First-principles data

We ran r2SCAN with hybrid band edges on a-Hf$_{0.7}$Sc$_{0.3}$O$_{1.13}$N$_{0.48}$/GaN (remark: a learned potential made the glass; this method failed a lab check: barrier for electrons) and found that its electron barrier is 0.964 eV.

We ran r2SCAN+rVV10 with HSE06 band edges on hexagonal NbN(10-10)/InSe(0001) [P-6m2] (remark: this method failed a lab check: a barrier's change between two metals on one substrate) and found that its electron barrier is 0.989 eV and its hole barrier is 0.112 eV.

We ran r2SCAN+rVV10 with HSE06 band edges on Pbcn Mo2C(101) on I4/mmm Ba2PbO4(112) (remark: this method failed a lab check: a barrier's change between two metals on one substrate) and found that its electron barrier is -0.304 eV and its hole barrier is 2.71 eV.

We ran r2SCAN+rVV10 with HSE06 band edges on FeRh(100)/KMnF$_3$(100) (remark: this method failed a lab check: a barrier's change between two metals on one substrate) and found that its electron barrier is 2.55 eV and its hole barrier is 2.53 eV.